Calculated properties

Within r2SCAN, the (101) Al3CuCo2 surface in No. 123 (thickness t = 8.1 Å) (remark: doubtful: the reference from which the result counts may be unsound) is found to have a surface energy of 2.3 J/m2.
Within r2SCAN, the (010) CuHf2Ge2 surface in No. 12 (thickness t = 7.6 Å) is found to have a surface energy of 2.1 J/m2.